formula & symmetry & system & method & remark & substitutional energy [eV] \\
\hline
ScYN$_2$ & Pmm2 & substitutional Sb on the N site (Sb$_{N}$) (site 6 of 8), substituted fraction x = 1/16 & DFT-PBEsol & doubtful: it includes the strain energy of another functional's geometry & 8.04 \\
Cu$_3$N & Pm-3m & substitutional Ir on the Cu site (Ir$_{Cu}$), substituted fraction x = 1/24 & r2SCAN+rVV10 & - & 1.79 \\
CaAu10Ag2 & P-1 & Li substituting for Ag, 1 in 4 & DFT-HSE06 & - & -1.06 \\
HfZrNb2N4 & P-6m2 & C substituting for N (next to 3 Nb and 3 Zr), 1 in 16 & DFT-PBEsol & - & 1.59 \\
InAl3B2As6 & P1 & Pb substituting for Al (site 2 of 3), 1 in 6 & DFT-HSE06 & doubtful: it includes the strain energy of another functional's geometry & 2.68 \\
Ga$_5$Rh$_3$ & P-1 & substitutional Cd on the Ga site (Cd$_{Ga}$) (site 3 of 5), substituted fraction x = 1/20 & r2SCAN+SOC & doubtful: it includes the strain energy of another functional's geometry & 1.05 \\
fluorite-type CoSi2 & Fm-3m & Nb substituting for Si, 1 in 16 & MACE-MPA-0 (machine-learned potential) & - & 1.32 \\
Mn$_4$NbTi$_3$ & Pmmm & substitutional vanadium on the Ti site (14-fold site), substituted fraction x = 1/12 & DFT-PBEsol & - & -0.01 \\
Cu2CdSiS4 & Pmn21 & Pd substituting for Cd, 1 in 4 & PET-OMat-S (machine-learned potential) & - & 1.44 \\
L10 FeNi & - & substitutional As on the Fe site (As$_{Fe}$), substituted fraction x = 1/16 & DFT-PBEsol & - & -0.35 \\
Cd$_2$MgSeTe$_2$ & Imm2 & substitutional Al on the Cd site (Al$_{Cd}$) (next to 2 Se and 2 Te), substituted fraction x = 1/10 & optB88-vdW & doubtful: it includes the strain energy of another functional's geometry & 0.47 \\
La3GeSe2 & C2/m & Si substituting for Ge, 1 in 5 & SevenNet-l3i5 (machine-learned potential) & - & 0.39 \\